compound & space group & system & functional & remark & result \\
\hline
TiRuGe & Ima2, orthorhombic & r2SCAN structure, axes c < a < b & r2SCAN + spin-orbit coupling & - & areal ballistic conductance for transport normal to the (001) plane 0.133 ×10¹⁵ S/m²; areal ballistic conductance for transport normal to the (100) plane 0.244 ×10¹⁵ S/m²; areal ballistic conductance for transport normal to the (010) plane 0.101 ×10¹⁵ S/m²; areal ballistic conductance for transport normal to the (110) plane 0.225 ×10¹⁵ S/m²; areal ballistic conductance for transport normal to the (101) plane 0.198 ×10¹⁵ S/m²; areal ballistic conductance for transport normal to the (011) plane 0.134 ×10¹⁵ S/m² \\
bare Cu(111) surface & - & F atom (bonded to 3 Cu of the surface) of reacted FNO (split into F (on Cu) and NO (on Cu)), coverage 1.14 per nm² & PBEsol ΔSCF on r2SCAN+rVV10 geometries & its lab check passed, but had no case like this; other products may be lower & F 1s core-electron binding energy (CEBE) from E$_F$ on a scale anchored to one measured line 683.18 eV \\